N on O's site near the interface of amorphous Al2O3 on amorphous InGaZn4O7, 0.0 Å into the amorphous Al2O3 from interface 1, at a site bonded to 2 Al + 2 Zn / TASK (remark: one site in one model; a metastable level in HSE06; the glass itself may hold the carrier; the same calculation in HSE06 missed its lab check) / defect level (0/-1) above E_V of a-InGaZn4O7: 0.47 eV
C_Hf defect near the interface between amorphous HfO2 and the amorphous InGaZn4O7 beneath it, 1.2 Å into the amorphous HfO2 from interface 1, at a site bonded to 5 O / DFT-HSE06 (remark: one site in one model; a metastable level; includes a wider rearrangement of the stack; this method missed its lab check) / defect level (+1/0) above E_V of a-InGaZn4O7: 0.96 eV / depth of the (+1/0) defect level below the conduction band edge of amorphous InGaZn4O7: 1.51 eV / defect level (+1/0) above E_V of a-HfO2: 0.70 eV / depth of the (+1/0) defect level below the conduction band edge of amorphous HfO2: 4.85 eV